DFT results

Q: What does PBEsol+D3 give for GeSiO<sub>4</sub> (P2<sub>1</sub>2<sub>1</sub>2, no. 18)?
A: The computed band-gap energy is 3.3 eV.